When Na2InGaTe4 [I-42m, No. 121] is calculated with r2SCAN+rVV10, the energy of formation is -0.72 eV/atom.